Calculated properties

Compound & Symmetry & System & Functional & Remark & Result \\
\hline
Bi2Mn2Ca & P-3m1, #164 & neutral Bi-site vacancy (VBi), 30-atom simulation cell & DFT-r2SCAN & - & average outward movement of the atoms coordinating the defect site -0.308 Å; largest displacement magnitude among host-lattice atoms 0.555 Å \\
CuCaAs & P31m, #157 & neutral As-site vacancy (VAs) (next to 6 Ca and 3 Cu), 27-site supercell, all Δμ = 0 relative to the elemental phases & vdW-DF-C09 & doubtful: it includes the strain energy of another functional's geometry & E_form 3.9 eV \\